Calculated properties

Li₄CuNF₂ (Immm, #71) by r2SCAN => min. optical phonon freq. at Γ (imag. as negative) -145.5 cm-1
Nb₃CuAu₂Zn₆ (Cmmm, #65), -3.6% axial strain along [010] at fixed cross-section by CHGNet 0.3.0 (machine-learned potential) => min. optical phonon freq. at Γ (imag. as negative) 42.68 cm-1